DFT results

Task: estimate the PW91 result for a freestanding sheet of PtSe2.
Answer: ionization potential 5.69 eV

Task: estimate the HSE06@PBE result for a freestanding sheet of BN (ε_biax = +1.5% in plane).
Answer: ionization potential 6.68 eV

Task: estimate the DFT (LDA) result for a freestanding sheet of SnPbSSe (ε_biax = -1.5% in plane) (remark: doubtful).
Answer: ionization potential 4.70 eV

Q: What does LAK give for a sheet of Al2TeSe (+2% biaxial strain in its plane) (remark: doubtful)?
A: The ionization potential is 5.62 eV.

Task: estimate the DFT (PBE) result for a sheet of GeBiSbTe4.
Answer: ionization potential 5.08 eV

Q: What does DFT (LDA) give for a freestanding sheet of NbS2Cl2?
A: The ionization potential is 5.90 eV.

Q: What does DFT (PBEsol) give for a freestanding sheet of GeS (using the GeSe cell parameters)?
A: The ionization potential is 5.12 eV.

Task: estimate the PBEsol+D3(BJ) result for a sheet of MoSTe (+1% uniaxial strain along a shortest lattice vector) (remark: doubtful).
Answer: ionization potential 5.96 eV